Calculated properties

AlB2N2P (Imm2); PBEsol; average DOS within approximately ±0.2 eV of the Fermi level: 0.128 states/eV per atom
PbMgSSe (R3m), +1.2% uniaxial strain along [0001]; PBEsol (remark: without LO-TO splitting); top zone-centre optical mode: 231 cm-1